At the r2SCAN shifted to the HSE06 gap level, monoclinic HfLi2Rb2S4 (C2/m) shows a refractive index in the long-wavelength limit of 2.18, a high-frequency dielectric constant ε_∞ of 4.75, a n at 589 nm of 2.31, a long-wavelength refractive-index anisotropy of 0.126, a birefringence Δn at 589 nm of 0.200 and an absorption threshold for vertical transitions at α = 1 μm⁻¹ of 2.54 eV.
At the r2SCAN shifted to the HSE06 gap level, Na3Y2NpS6 (C2/m) shows a refractive index in the long-wavelength limit of 2.24, a high-frequency dielectric constant ε_∞ of 5.01, a n at 589 nm of 2.45, a long-wavelength refractive-index anisotropy of 0.210, a birefringence Δn at 589 nm of 0.445 and an absorption threshold for vertical transitions at α = 1 μm⁻¹ of 2.23 eV.
According to r2SCAN shifted to the HSE06 gap, NaNdP4O12 (P21/c) has a refractive index in the long-wavelength limit of 1.60, a high-frequency dielectric constant ε_∞ of 2.55, a n at 589 nm of 1.61, a long-wavelength refractive-index anisotropy of 0.033, a birefringence Δn at 589 nm of 0.034 and an Abbe number of 77.
At the r2SCAN+U shifted to the HSE06 gap level, maricite-type VMnAgO4 shows a refractive index in the long-wavelength limit of 2.24, a high-frequency dielectric constant ε_∞ of 5.03, a n at 589 nm of 2.36, a long-wavelength refractive-index anisotropy of 0.068, a birefringence Δn at 589 nm of 0.087 and an Abbe number of 13.
According to r2SCAN shifted to the HSE06 gap, tetragonal Cd2La2AsPO2 (P4mm) has a refractive index in the long-wavelength limit of 2.97, a high-frequency dielectric constant ε_∞ of 8.82, a n at 589 nm of 3.46, a long-wavelength refractive-index anisotropy of 0.073, a birefringence Δn at 589 nm of 0.260 and an absorption threshold for vertical transitions at α = 1 μm⁻¹ of 2.07 eV.
According to r2SCAN+rVV10 shifted to the HSE06 gap, tetragonal Sr4GeTe5 (I4) has a refractive index in the long-wavelength limit of 2.62, a high-frequency dielectric constant ε_∞ of 6.85, a n at 589 nm of 2.92, a long-wavelength refractive-index anisotropy of 0.101, a birefringence Δn at 589 nm of 0.145 and an absorption threshold for vertical transitions at α = 1 μm⁻¹ of 2.91 eV.
According to r2SCAN+rVV10 shifted to the HSE06 gap, monoclinic Dy21Cs6S34Cl (C2/m) has a refractive index in the long-wavelength limit of 2.27, a high-frequency dielectric constant ε_∞ of 5.13, a n at 589 nm of 2.39, a long-wavelength refractive-index anisotropy of 0.009, a birefringence Δn at 589 nm of 0.012 and an Abbe number of 12.
At the r2SCAN+rVV10 shifted to the HSE06 gap level, rhombohedral ordered Mg0.5Zn0.5Te (R3m) shows a refractive index in the long-wavelength limit of 2.49, a high-frequency dielectric constant ε_∞ of 6.21, a n at 589 nm of 2.71, a long-wavelength refractive-index anisotropy of 0.022, a birefringence Δn at 589 nm of 0.057 and an absorption threshold for vertical transitions at α = 1 μm⁻¹ of 2.39 eV.
According to r2SCAN shifted to the HSE06 gap, tetragonal AcOBr (P4/nmm) has a refractive index in the long-wavelength limit of 1.99, a high-frequency dielectric constant ε_∞ of 3.97, a n at 589 nm of 2.03, a long-wavelength refractive-index anisotropy of 0.023, a birefringence Δn at 589 nm of 0.023 and an Abbe number of 40.
According to r2SCAN+U shifted to the HSE06 gap, Li2CeMoF8 (P-1) has a refractive index in the long-wavelength limit of 1.51, a high-frequency dielectric constant ε_∞ of 2.27, a n at 589 nm of 1.52, a long-wavelength refractive-index anisotropy of 0.043, a birefringence Δn at 589 nm of 0.045 and an Abbe number of 88.
At the r2SCAN+rVV10 shifted to the HSE06 gap level, Cu(AsF6)2 (P-1) shows a refractive index in the long-wavelength limit of 1.46, a high-frequency dielectric constant ε_∞ of 2.12, a n at 589 nm of 1.46, a long-wavelength refractive-index anisotropy of 0.026, a birefringence Δn at 589 nm of 0.028 and an Abbe number of 92.
According to r2SCAN+U shifted to the HSE06 gap, monoclinic Fe2BaF8 (C2) has a refractive index in the long-wavelength limit of 1.57, a high-frequency dielectric constant ε_∞ of 2.45, a n at 589 nm of 1.58, a long-wavelength refractive-index anisotropy of 0.023, a birefringence Δn at 589 nm of 0.025 and an Abbe number of 43.
At the r2SCAN shifted to the HSE06 gap level, monoclinic ScBi2Na3S6 (C2/m) shows a refractive index in the long-wavelength limit of 2.70, a high-frequency dielectric constant ε_∞ of 7.31, a n at 589 nm of 2.98, a long-wavelength refractive-index anisotropy of 0.288, a birefringence Δn at 589 nm of 0.430 and an Abbe number of 7.0.
At the r2SCAN shifted to the HSE06 gap level, triclinic PdHg2TlF8 (P-1) shows a refractive index in the long-wavelength limit of 1.84, a high-frequency dielectric constant ε_∞ of 3.40, a n at 589 nm of 1.92, a long-wavelength refractive-index anisotropy of 0.143, a birefringence Δn at 589 nm of 0.149 and an absorption threshold for vertical transitions at α = 1 μm⁻¹ of 2.50 eV.
According to r2SCAN shifted to the HSE06 gap+SOC, rhombohedral PbLiSeI (R3m) has a refractive index in the long-wavelength limit of 2.78, a high-frequency dielectric constant ε_∞ of 7.72, a n at 589 nm of 3.20, a long-wavelength refractive-index anisotropy of 0.008, a birefringence Δn at 589 nm of 0.067 and an absorption threshold for vertical transitions at α = 1 μm⁻¹ of 1.77 eV.
According to r2SCAN+rVV10 shifted to the HSE06 gap, tetragonal Cs2AtBr7 (I4/mmm) has a refractive index in the long-wavelength limit of 2.44, a high-frequency dielectric constant ε_∞ of 5.97, a n at 589 nm of 3.62, a long-wavelength refractive-index anisotropy of 0.365, a birefringence Δn at 589 nm of 2.008 and an absorption threshold for vertical transitions at α = 1 μm⁻¹ of 2.25 eV.